PBE+D3 gives the ordered Ga₀.₈Al₀.₂Sb(112̄0) surface [R3m] (4.3 Å thick film) an ionization energy of 4.70 eV.